{"compound": "gas-phase ligand exchange Sc(Me-amd)Cp2 + AlH3 → ScH(Me-amd)Cp + AlH2Cp", "system": "Me-amd: N,N'-dimethylacetamidinate", "method": "collision-limit rate theory on PBE0-D3(BJ)//ωB97X-D3(BJ)", "remark": "not checked against measurements; no saddle was found, and the real rate may be far lower; the pair may be trapped as a complex", "log10 of an upper bound on the rate constant in cm³ molecule⁻¹ s⁻¹ (100 °C, high-pressure limit)": -22.5, "log10 of an upper bound on the rate constant in cm³ molecule⁻¹ s⁻¹ (200 °C, high-pressure limit)": -19.3, "log10 of an upper bound on the rate constant in cm³ molecule⁻¹ s⁻¹ (300 °C, high-pressure limit)": -17.2, "log10 of an upper bound on the rate constant in cm³ molecule⁻¹ s⁻¹ (400 °C, high-pressure limit)": -15.7}
{"compound": "magnesium zinc selenide (MgZn3Se4)", "space_group": "P-43m", "system": "Te_{Se} defect, alloy with an ordered atomic arrangement", "method": "DD-RSH-CAM", "distance from the Te atom to its nearest neighbour, Se (charge +2) [Å]": 2.61, "displacement of the Te atom from the lattice site (charge +2) [Å]": 0.74}
{"compound": "HfO2", "space_group": "Pca21", "system": "Al on Hf's site next to F on O's site, charge +1, spin 1/2, on the O site with 3 Hf at a mean 2.10 Å, about C1 symmetry, nucleus: Hf with 7 O at 2.01 to 2.30 Å, 2.3 Å from the atom with the most spin", "method": "DD-PBE0 on HSE06 geometries", "remark": "a lower, rearranged state exists; the electron may be partly the host's own", "net spin on the atom (in its Voronoi cell) [electrons]": -0.007}
{"compound": "GaN (P63mc) with Y on 2.78% of the Ga sites (1.2×10²¹ cm⁻³)", "system": "periodic array of neutral dopants, at the undoped r2SCAN lattice, no spin-orbit coupling", "method": "r²SCAN", "remark": "not checked against measurements", "shift of the valence band edge on doping (aligned at the host's cores) [eV]": -0.042, "spectral weight kept by the valence band edge [%]": 98, "share of the valence band edge on Y [%]": 1.1, "shift of the conduction band edge on doping (aligned at the host's cores) [eV]": 0.046, "spectral weight kept by the conduction band edge [%]": 96, "share of the conduction band edge on Y [%]": 1.1}
{"compound": "Ru-on-Ru(10-15) thermal ALD with the Ru(dmpd)2 half-cycle followed by the O3 half-cycle", "system": "doses: 10 Pa for 2 s then 100 Pa for 10 s, with 5 s purges, dmpd: 2,4-dimethylpentadienyl", "method": "a mean-field microkinetic model on optB88-vdW//rev-vdW-DF2 (worse than guessing on published processes)", "remark": "this model missed its lab check; every site acts as a step edge in the model; the precursor already loosens a ligand as it lands; the model has no sink for the precursor's carbon, so any that stays limits growth; saturation is unsure, as dense layers rebuild the surface; no growth of Ru, with solid RuO2 favoured; that may be false, as this functional puts deposition too far uphill", "net Ru growth per cycle (100 °C) [atoms/nm²]": 0.00}
{"compound": "α-Al2O3", "system": "Ge_{Al}-La_{Al}, charge +2, spin 1/2, about C1 symmetry, nucleus: Al with 6 O at 1.78 to 2.03 Å, 1.99 Å from the atom with the most spin", "method": "DD-PBE0 on HSE06 geometries", "remark": "the isotropic part lacks core polarization", "isotropic ²⁷Al hyperfine coupling a [MHz]": -13.8, "axial ²⁷Al hyperfine coupling b (A∥ = a + 2b) [MHz]": 0.62}
{"compound": "gas-phase dissociative ionization e⁻ + BCl2(Me-amd) → BCl(Me-amd) + Cl⁺ + 2 e⁻", "system": "Me-amd: N,N'-dimethylacetamidinato", "method": "CCSD(T)//ωB97X-D3(BJ)", "remark": "not checked against measurements", "thermochemical threshold energy at 0 K [eV]": 17.36}
{"compound": "an O vacancy in amorphous In-Ga oxide (In:Ga = 1:2)", "system": "180-atom sample no. 4", "method": "r²SCAN", "remark": "a learned potential made the glass; not checked against measurements; the RPA puts such levels lower in energy", "transition level below conduction band (+2/0, between each charge's most stable site) [eV]": -0.46}